Computed values

Q: What does r2SCAN meta-GGA give for W3Mn (Pm-3n)?
A: The optical absorption per unit volume of a small spherical particle in water between 400 and 700 nm is 10 μm²/μm³ and the optical absorption per unit volume of a small spherical particle in water between 700 and 1350 nm is 3.0 μm²/μm³.

Task: estimate the r2SCAN meta-GGA result for As4 P1 S3 Sc8 (R-3m).
Answer: optical reflectivity R at 450 nm 34 %, optical reflectivity R at 550 nm 33 %, optical reflectivity R at 633 nm 30 % and optical reflectivity R at 650 nm 30 %

Q: What does r2SCAN meta-GGA give for Y3IrAl3Ge2 (P-62m)?
A: The interband imaginary permittivity ε″ at 3 eV is 17 and the interband imaginary permittivity ε″ at 5 eV is 9.2.

Task: estimate the r²SCAN+rVV10 shifted to the HSE06 gap result for La3 Pa1 Rb3 S8 (R-3m).
Answer: refractive index at 589 nm (E ⊥ c) 2.18 and nc(589 nm) 1.98

Task: estimate the r²SCAN+rVV10 shifted to the HSE06 gap result for indium(III) selenide (R-3).
Answer: calculated optical absorption onset relative to Eg 0.48 eV, threshold energy for direct absorption of 10 per micrometer 2.16 eV, optical absorption coefficient for vertical transitions at a wavelength of 589 nm 8.7 per μm and ideal solar conversion efficiency of a 0.5 micron thick PV cell without phonon-assisted absorption 8.2 %

Task: estimate the r²SCAN+rVV10 result for Mg1 Rb2 S4 Si1 (Fddd).
Answer: m*_DOS (electrons) 0.35 m0, conduction-band effective DOS at 300 K 5.2e+18 cm⁻³, splitting between the lowest and second-lowest conduction bands 0.47 eV, valence-band hole effective mass 1.8 m0, m*_DOS,h 2.5 m0 and effective density of states in the valence band at 300 K 9.8e+19 cm⁻³

Task: estimate the r²SCAN+U+rVV10 result for Cs2Cu2MnCl6 (C2/m).
Answer: electron effective mass 0.38 m0

Q: What does r2SCAN meta-GGA give for MnPa2Se6 (P21/c)?
A: The absolute value of the spin moment μS at the Mn site (SOC included) is 4.06 μ_B, the absolute value of the spin moment μS at the Pa site (SOC included) is 0.26 μ_B and the total spin magnetic moment with spin-orbit coupling is 4.91 μB per formula unit.